## Ta3Se12I (P4/mnc)
PET-OMat-S (machine-learned potential) results
elastic constant C44: 1.85 GPa
Poisson's ratio (Hill average): 0.304

## Rb2KTa2NbO9 (P3m1)
PBEsol results
elastic constant C44: 33.04 GPa
highest zone-centre vibration of the computed cell: 860.2 cm⁻¹
energy of mixing from Rb2KNb3O9 and Rb2KTa3O9 in the P3m1 structure: 2.191 meV/atom
Poisson's ratio (Hill average): 0.367
longitudinal speed of sound in a polycrystal: 5.315 km/s
transverse speed of sound in a polycrystal: 2.435 km/s